First-principles data

monoclinic ZrO2 (P21/c), Ca on Zr's site next to Cl on O's site, charge -1, on the O site with 3 Zr at 2.05 to 2.16 Å, atom: Cl with 4 Zr at 2.43 to 3.25 Å, 9 O at 2.62 to 3.03 Å and 1 Ca at 2.66 Å, part of the defect
functional: HSE06 ΔSCF on r2SCAN geometries
remark: such values missed their lab check, which had only other elements
Cl 2p core-level shift with respect to Cl_O in the +1 charge state: -0.62 eV

molybdenite (MoS2) (P63/mmc), Ta_Mo-Cl_S complex, 2H polytype, at the measured lattice, charge 0, atom: Cl with 2 Mo at 2.47 Å, 1 Ta at 2.50 Å and 5 S at 3.17 to 3.19 Å, part of the defect
functional: r2SCAN ΔSCF
remark: such values missed their lab check, which had only other elements
Cl 2p core-level shift with respect to Cl_S in the +1 charge state: -0.42 eV
initial-state Cl 2p binding-energy shift with respect to the Cl_S defect with charge +1: -0.51 eV
Cl 2p XPS shift due to final-state effects (referenced to chlorine substituting for sulfur in the +1 charge state): 0.09 eV

β-Ga2O3 (C2/m), S_O-Cl_O complex, charge +1, on the O site with 3 Ga at 1.84 to 1.94 Å, atom: Cl with 3 Ga at 2.26 to 2.47 Å and 3 O at 2.82 to 2.91 Å, part of the defect
functional: r2SCAN ΔSCF
remark: such values missed their lab check, which had only other elements
Cl 2p core-level shift with respect to Cl_O in the +1 charge state: -0.09 eV
initial-state Cl 2p binding-energy shift with respect to the Cl_O defect with charge +1: -0.05 eV
Cl 2p XPS shift due to final-state effects (referenced to chlorine substituting for oxygen in the +1 charge state): -0.04 eV